First-principles data

DFT (r2SCAN) run on 33R-SiC [R3m] finished: electron Frohlich coupling = 0.404, electron polaron binding = 49 meV, electron polaron mass = 0.57 m_e, hole Frohlich coupling = 0.678, hole polaron binding = 83 meV
r²SCAN+rVV10 and r²SCAN run on Bi4As2S3 [P-3m1] finished: electron Frohlich coupling = 0.655, electron polaron binding = 9.8 meV, electron polaron mass = 0.15 m_e
DFT (r2SCAN) run on BaTe4O9 [C2/c] finished: electron Frohlich coupling = 3.26, electron polaron binding = 166 meV, electron polaron mass = 3.1 m_e
DFT (r2SCAN) run on BaZnV2O7 [P21/c] finished: electron Frohlich coupling = 9.89
DFT (r2SCAN) run on Zr5Ti7O24 [P2] finished: electron Frohlich coupling = 6.49, hole polaron mass = 4.5 m_e
r²SCAN+rVV10 and r²SCAN run on CdInBr3 [Pnma] finished: electron Frohlich coupling = 5.05, electron polaron binding = 79 meV
DFT (r2SCAN) run on BaWO4 [P21/c] finished: electron Frohlich coupling = 7.29